Compound  Space group  Case  Theory  Remark  Result
AgTa₃  Cmmm  external pressure of 8 GPa  HSE12s  -  volume 17.1 Å^3/atom
CdSrRb₂Sb₂  P4̄m2  -  PET-OMAD-S (machine-learned potential)  -  incompressibility 19 GPa
Cr₃NbC₄  Pm3̄m  -  PET-OMat-S (machine-learned potential)  -  incompressibility 177 GPa
LuLa₂Mg₃N₃O₃  C2/m  -  PBEsol  -  average electron effective mass 0.30 m_0
Sn₂Pb₂STe₃  P4mm  -  r²SCAN  doubtful: the gap is so narrow that the bands may be crossed or inverted  theoretical bandgap 0.10 eV
HfCo₂Si₂  I4/mmm  [110] axis strained uniaxially by +2%  HSE06  -  density of states N(E) averaged over approximately EF ± 0.2 eV 0.290 states/eV per atom
Al₇P₆Sb  Cm  [010] axis strained uniaxially by +1.5%  r²SCAN  -  average electron effective mass 0.34 m_0
CoPtMnGe  F4̄3m  -  HSE06  -  frequency of the lowest Γ-point optical mode (negative values denote imaginary frequencies) 152.3 cm^-1
Cu₂GeP₂  I4̄2d  -  mBEEF  doubtful: it includes the strain energy of another functional's geometry  heat of formation 0.01 eV/atom
Al₇Ni₂Nb₂Ta  Cm  (100)-plane biaxial strain: +2%, cell clamped out of plane  PBEsol  -  theoretical bandgap 0.00 eV
Zr₃GeN  Cmcm  -  PBEsol  -  volume 16.5 Å^3/atom
Rh₄HfLa₂Si₃  P4̄m2  in the unit cell of La₂HfRh₄Ge₃  PBEsol  -  density of states N(E) averaged over approximately EF ± 0.2 eV 0.513 states/eV per atom
Pt₂SSe₃  -  2D sheet  HSE03  doubtful  E_vac − E_CBM 4.50 eV
InCoHf₂  P4/mmm  spins antiparallel between neighbouring (100) planes  HSE06  -  theoretical bandgap 0.00 eV
Li₂NaKRb₄Te₄  I4̄2m  -  PET-OMat-S (machine-learned potential)  -  frequency of the lowest Γ-point optical mode (negative values denote imaginary frequencies) 25.30 cm^-1
Ni3Co4Al  P4/mmm  on the lattice of Ti3Co4Al  MS0  -  magnetization M 1.22 μB/atom
TaHfO₄  P4/nmm  external pressure of 15 GPa  CHGNet 0.3.0 (machine-learned potential)  -  volume 10.1 Å^3/atom
GeSi2  P-3m1  -  r²SCAN0  -  theoretical bandgap 1.53 eV
Sn₃FeMn₂  Cmmm  -  r²SCAN  -  magnetization M 1.43 μB/atom
Zn₄BeMgS₆  Cm  [100] axis strained uniaxially by -2%  GW (G₀W₀@HSE06)  -  theoretical direct gap Eg,dir 4.458 eV
B6P5As  Cm  +2.25% shear strain between [001] and [010]  HSE06  -  theoretical bandgap 1.69 eV
HgPb₄SeTe₄  I4/mmm  -  SevenNet-l3i5 (machine-learned potential)  without LO-TO splitting  highest optical phonon frequency at Γ 158 cm^-1
Al₇Ni₃Pt₂Rh₂  P4/mmm  -  r²SCAN  -  incompressibility 195 GPa
ZnFeMnMo  F4̄3m  -  PBEsol+DMFT  -  theoretical bandgap 0.00 eV
Cd₂Cu₄Ge₂SeSTe₆  Cm  (001) biaxial strain, ε = +3%  r²SCAN  -  volume 27.7 Å^3/atom
SnZrTe₁₀  Amm2  -  LDA  -  density of states N(E) averaged over approximately EF ± 0.4 eV 0.419 states/eV per atom
MnAcTeO₆  P3̄1c  -  SevenNet-0 (machine-learned potential)  -  maximum phonon frequency at Γ (simulation cell) 632.4 cm^-1; relative energy vs. P312 ordering -0.977 meV per atom
Ti2CdI4  C2/m  +1.6% biaxial strain in the (001) plane, other dimensions held  r²SCAN  -  strain energy 1.484 meV per atom; ⟨σ∥⟩ (tension positive) 0.531 GPa
SmAgSe₂  R3̄m  in the unit cell of NaSmSe₂  mBEEF  -  magnetization M 1.25 μB/atom
Al₆GaNP₆  Cm  -  MACE-MPA-0 (machine-learned potential)  -  heat of formation -0.63 eV/atom
Ti₄O₅  I4/m  -  HSE06  -  density of states N(E) averaged over approximately EF ± 0.2 eV 0.278 states/eV per atom
Mo₃Ta  Immm  -  r²SCAN+SOC  doubtful: it includes the strain energy of another functional's geometry  heat of formation -0.13 eV/atom